Relaxed structures from a DFT study of these cases:
- an O vacancy with added N near the interface of monoclinic HfO2(001) on amorphous SiO2
- an O vacancy near the interface of monoclinic HfO2(001) on amorphous SiO2

They can include metastable forms and reference structures, such as a clean host or a free molecule. Learned potentials proposed many of the starting structures, and made any amorphous part.

A periodic cell (Hf50O178Si39), relaxed in r2SCAN:
267
Lattice="11.4649 0 0 0.1224 11.5557 0 0 0 26.6217" pbc="T T T"
O 10.475 1.803 0.103
O 0.515 4.051 0.052
O 2.865 8.617 0.085
O 7.922 8.807 0.112
O 3.434 11.291 0.092
O 1.164 6.701 0.205
O 6.135 4.136 0.305
O 2.761 2.267 0.511
O 9.624 5.268 0.528
O 0.572 9.277 0.511
O 7.437 0.225 0.619
O 5.448 6.988 0.748
Hf 5.663 11.374 0.686
Hf 3.538 6.755 0.938
Hf 9.979 8.987 0.977
Hf 0.762 2.203 1.223
Hf 7.742 4.464 1.245
Hf 9.106 0.758 1.403
Hf 4.708 3.166 1.388
Hf 0.116 5.555 1.584
Hf 2.388 10.067 1.552
O 3.592 4.876 1.746
Hf 6.808 7.963 1.683
O 1.173 0.283 1.776
O 8.293 2.66 1.813
O 5.839 9.703 1.891
O 10.617 7.327 2.006
O 5.455 1.418 2.366
O 10.113 10.661 2.4
O 0.895 3.744 2.54
O 7.731 6.138 2.466
O 3.272 8.322 2.566
O 10.797 1.717 2.743
O 8.599 8.642 2.728
O 6.279 3.993 2.826
O 1.65 6.243 2.833
O 3.838 10.937 2.78
O 3.526 2.828 3.226
O 10.305 5.086 3.229
O 8.122 0.529 3.284
O 1.228 9.707 3.275
O 5.871 7.555 3.498
Hf 7.128 2.266 3.691
Hf 2.605 4.595 3.699
Hf 9.481 6.944 3.717
Hf 0.316 11.529 3.66
Hf 4.819 9.325 3.752
Hf 3.956 1.028 4.027
Hf 1.757 7.906 4.136
Hf 8.65 10.276 4.104
Hf 10.845 3.327 4.154
Hf 6.304 5.662 4.177
O 1.918 0.759 4.407
O 8.841 2.999 4.517
O 4.305 5.369 4.475
O 6.635 10.009 4.461
O 11.212 7.525 4.578
O 5.85 1.289 5.042
O 1.293 3.614 5.092
O 8.207 5.905 5.12
O 10.529 10.527 5.054
O 3.632 8.226 5.164
O 11.132 1.446 5.349
O 6.588 3.757 5.39
O 2.052 6.057 5.429
O 8.935 8.366 5.38
O 4.354 10.701 5.354
O 3.576 2.022 5.892
O 1.348 8.955 5.929
O 8.258 11.286 5.929
O 10.482 4.367 5.954
O 5.942 6.565 6.058
Hf 1.577 1.71 6.286
Hf 6.259 10.943 6.303
Hf 8.467 4.018 6.355
Hf 3.915 6.332 6.387
Hf 10.836 8.599 6.353
Hf 9.875 0.4 6.729
Hf 5.297 2.723 6.714
Hf 0.757 5.036 6.785
Hf 7.687 7.32 6.793
Hf 3.094 9.629 6.753
O 4.338 4.502 7.129
O 6.7 9.103 7.093
O 2.129 11.424 7.057
O 8.958 2.22 7.171
O 11.327 6.845 7.26
O 6.191 1.025 7.684
O 1.626 3.326 7.692
O 10.858 10.256 7.66
O 8.566 5.62 7.771
O 3.989 7.932 7.774
O 4.765 10.505 7.942
O 0.078 1.255 7.961
O 6.994 3.593 8
O 9.341 8.163 8.038
O 2.434 5.885 8.071
O 8.789 0.06 8.531
O 4.239 2.405 8.511
O 1.99 9.271 8.529
O 11.117 4.672 8.602
O 6.664 7.018 8.682
Hf 5.672 8.801 8.937
Hf 1.089 11.101 8.9
Hf 7.853 1.847 8.954
Hf 3.305 4.175 8.982
Hf 10.225 6.487 9.076
Hf 4.682 0.593 9.31
Hf 0.1 2.857 9.352
Hf 7.114 5.167 9.419
Hf 9.386 9.817 9.359
Hf 2.485 7.532 9.465
O 2.691 0.244 9.696
O 7.392 9.522 9.719
O 5.088 4.914 9.815
O 9.587 2.385 9.901
O 0.543 6.996 9.979
O 11.278 10.099 10.219
O 6.527 0.831 10.337
O 1.937 3.195 10.267
O 8.956 5.366 10.407
O 4.438 7.728 10.389
O 5.125 10.211 10.523
O 0.457 0.987 10.572
O 7.276 3.286 10.572
O 2.856 5.572 10.696
O 9.717 7.902 10.721
O 4.238 1.739 11.014
O 2.115 8.778 11.142
O 8.988 10.931 11.125
O 11.154 3.873 11.214
O 6.735 6.122 11.48
Hf 2.322 1.231 11.574
Hf 9.113 3.568 11.608
Hf 4.768 5.957 11.553
Hf 7.073 10.427 11.614
Hf 0.124 8.233 11.726
Hf 10.756 11.519 11.85
Hf 1.379 4.628 11.918
Hf 3.879 9.44 11.93
Hf 5.988 2.124 11.967
O 7.586 8.724 12.35
O 3.05 11.123 12.321
Hf 8.45 6.997 12.353
O 4.982 3.958 12.531
O 1.474 6.806 12.608
O 11.007 9.81 12.727
O 9.648 1.641 12.812
O 2.471 3.031 12.781
O 7.277 0.549 12.91
O 3.999 7.592 12.994
O 7.574 2.991 13.092
O 9.301 4.902 13.098
O 5.492 10.306 13.118
O 0.731 0.649 13.156
O 10.502 7.013 13.151
O 4.876 1.361 13.516
Si 3.726 3.724 13.548
O 3.228 5.312 13.531
O 0.427 4.711 13.638
Si 2.695 6.859 13.648
Si 8.255 1.627 13.671
Si 10.552 5.527 13.941
Si 5.212 11.476 14.236
O 8.123 6.921 14.345
O 1.61 9.801 14.277
Si 0.878 11.29 14.48
O 3.89 3.267 15.037
O 2.289 7.397 15.11
O 3.982 10.882 15.092
O 10.83 11.048 15.068
O 8.211 1.599 15.296
O 6.181 0.096 15.424
O 10.399 5.356 15.546
O 8.952 9.15 15.516
Si 1.588 8.795 15.565
O 1.606 0.401 15.705
Si 8.255 7.681 15.742
O 11.498 8.639 15.946
Si 10.343 9.797 15.994
Si 6.894 1.274 16.244
Si 2.961 11.072 16.306
O 5.993 2.629 16.446
O 6.786 7.829 16.378
Si 4.599 3.462 16.466
O 4.73 5.066 16.668
O 2.414 9.581 16.723
O 9.083 6.948 16.965
Si 10.274 5.864 17.076
O 3.524 2.918 17.531
O 10.214 10.339 17.494
O 3.486 0.272 17.568
O 0.2 6.546 17.552
O 4.591 7.617 17.605
O 7.216 0.706 17.726
Si 6.092 8.249 17.757
Si 4.223 6.052 17.863
O 6.305 9.834 17.889
O 2.648 5.92 18.118
O 10.014 4.712 18.232
Si 3.098 1.623 18.383
O 1.518 1.6 18.693
Si 7.028 11.009 18.735
Si 1.239 6.339 18.766
O 6.671 7.604 19.144
Si 10.06 10.544 19.076
O 5.044 5.533 19.156
O 8.464 10.607 19.397
O 10.724 0.335 19.487
O 1.394 7.694 19.618
O 3.989 1.684 19.713
Si 10.724 4.366 19.684
O 0.666 5.172 19.727
Si 0.39 1.425 19.848
O 11.046 2.812 19.939
O 10.777 9.325 19.876
O 5.943 11.316 19.892
Si 6.156 6.336 20.004
O 7.403 5.381 20.318
Si 0.756 8.887 20.478
O 1.826 10.116 20.454
Si 4.831 0.736 20.706
O 9.816 4.812 20.953
O 1.185 0.988 21.217
O 5.43 6.737 21.409
O 5.866 1.655 21.528
Si 8.342 4.967 21.566
Si 2.195 11.22 21.6
O 3.803 11.518 21.586
O 5.218 4.129 21.974
O 0.56 8.45 22.033
O 7.757 3.556 22.175
Si 6.256 2.952 22.383
Si 5.019 5.642 22.529
O 8.296 6.161 22.688
O 1.701 10.582 23.03
O 3.53 5.775 23.083
Si 0.735 9.297 23.401
O 5.988 5.801 23.817
O 6.057 2.44 23.917
O 10.757 9.767 23.939
Si 7.38 6.57 23.982
O 10.116 0.659 24.326
O 7.096 8.131 24.255
O 11.224 2.948 24.414
O 1.694 4.649 24.362
Si 3.207 5.144 24.55
O 8.263 10.375 24.498
O 3.518 1.4 24.589
O 1.319 8.367 24.589
O 10.691 5.465 24.756
Si 9.793 10.723 24.797
Si 4.797 2.399 24.906
O 4.13 3.86 24.934
Si 0.316 4.324 25.063
Si 11.076 1.573 25.204
O 8.123 5.986 25.306
Si 7.255 9.378 25.297
O 1.111 1.029 25.667
O 3.442 6.202 25.691
O 5.923 10.165 25.719
Si 9.665 6.179 25.775
Si 2.744 1.06 25.977
O 10.121 7.689 26.004
Si 1.365 8.184 26.189
O 5.201 1.8 26.378
O 9.961 10.727 26.417
